Calculations on ordered ZnS0.4Se0.4Te0.2 [I-4m2, No. 119] with DFT (PBEsol) yield a V/N of 22 A^3/atom.
Calculations on Ta3Mo4 [C2/m, No. 12] with DFT (PBE) yield a mean density of states in a window of roughly ±0.2 eV centred on EF of 0.495 states/eV per atom.
With PBE+D4, we obtain for ordered Ga0.5Al0.5N [Pmc2_1, No. 26] a V/N of 11 A^3/atom.
Calculations on ordered Si0.5Ge0.25Sn0.25 [P3m1, No. 156] (+0.75% uniaxial strain along [11-20]) with PET-OMAD-S (machine-learned potential) yield an elastic strain energy of 0.370 meV per atom and a uniaxial normal stress (compression negative) of 0.665 GPa.
Calculations on Li4Fe4As3Bi [P4mm, No. 99] (no spin) with DFT (PBEsol) yield a V/N of 15 A^3/atom.
With DFT (PBEsol), we obtain for Ag2NiSn [Fm-3m, No. 225] (at 12 GPa) a lattice parameter a of 6.220 Å, a crystal density of 10.85 g/cm³, a nearest-neighbor distance averaged over all atoms of 2.693 Å, a shortest Ag–X distance (X in the first shell) of 2.693 Å, a longest Ag–X distance (X = first-shell neighbor) of 2.693 Å and a change in cell volume of -7.796 %.
With PET-MAD-S 1.6 (machine-learned potential), we obtain for a sheet of Mo3S5Te (+2% biaxial strain in its plane) an elastic strain energy of 10.44 meV per atom and a mean normal membrane stress (tension positive) of 2.613 N/m.
With DFT (PBE), we obtain for CaGa2P2 [P6_3/mmc, No. 194] (remark: without LO-TO splitting) an ω_max(Γ) of 315 cm-1.